First-principles data

Calculations on In₂ScNaF₆ (Fm-3m) with PBE yield an incompressibility of 36 GPa.
Calculations on Ni₅SrAs₃ (Cmcm) with PBE yield an incompressibility of 119 GPa.
With r2SCAN, we obtain for Be₃Sc₂GdSi₃ (P-6m2) an incompressibility of 100 GPa.
Measurements on HfO2 (PbCl2 type, Pnma) find a bulk modulus of 340 GPa. Calculations on t-hafnium oxide (non-spin-polarized) with r2SCAN yield an incompressibility of 201 GPa.
With r2SCAN+rVV10, we obtain for Cr₄As₂O₉ (P321) an incompressibility of 57 GPa.
With r2SCAN+U, we obtain for Fe₂NdLaO₆ (Pmc2₁) an incompressibility of 179 GPa.
With r2SCAN, we obtain for YGd₃SbAs₃ (Pm-3m) an incompressibility of 74 GPa.
Calculations on ScNaSe₂ (R-3m) with r2SCAN+rVV10 yield an incompressibility of 50 GPa.
With r2SCAN, we obtain for Ir₃PtS₆ (Pc) an incompressibility of 177 GPa.
Calculations on ZnCaOSe (P6₃mc) with r2SCAN yield an incompressibility of 69 GPa.
With r2SCAN, we obtain for Be₄Lu₂O (P-6m2) an incompressibility of 97 GPa.
Calculations on AlCa₂Si₂ (P4/mbm) with r2SCAN yield an incompressibility of 63 GPa.
With r2SCAN, we obtain for InRhEu (Pnma) an incompressibility of 78 GPa.
Calculations on Tc₃CsSb₅ (P6/mmm) with r2SCAN yield an incompressibility of 28 GPa.
With r2SCAN+rVV10, we obtain for K₂S₂O₅ (P2₁/m) an incompressibility of 26 GPa.
Calculations on AuLiS (P4₂/ncm) with PBE yield an incompressibility of 39 GPa.